Within PBE0@PBE, Na2AlInSi4O12 (C2) is found to have a calculated direct band gap of 6.922 eV.